DFT results

PBEsol predicts that Zn5 Zr1 (Cmmm, no. 65) has a Debye temperature from elastic constants of 357.6 K.
PET-OMat-S (machine-learned potential) predicts that ordered Sn0.6Ge0.4 (Imm2, no. 44) has a Debye temperature from elastic constants of 224.7 K.
Hartree-Fock predicts that Ag1 O4 P1 Sr1 (Cmcm, no. 63) has a Debye temperature from elastic constants of 361.0 K.
PET-OMAD-S (machine-learned potential) predicts that SiSn (I212121) has a Debye temperature from elastic constants of 270.1 K.
PBEsol gives Co4 Nb1 Rh1 (F-43m, no. 216) a Debye temperature from elastic constants of 457.4 K.
PET-MAD-S 1.6 (machine-learned potential) predicts that In2GaAl3Sb6 (C222) has a Debye temperature from elastic constants of 231.9 K.
HSE06 predicts that Ir1 Mg1 Zn2 (P4/mmm, no. 123) has a Debye temperature from elastic constants of 316.5 K.
r2SCAN gives Au1 In4 Ni1 (P4/mmm, no. 123) a Debye temperature from elastic constants of 225.7 K.